First-principles data

Ca4Fe14O25 (P321), (11-21) surface / r2SCAN+U / surface energy: 1.27 J m-2
tetragonal Al2 Mg1 N4 Sn1 (P$\bar{4}$2$_{1}$c, No. 114) / r2SCAN / enthalpy of formation: -0.98 eV per atom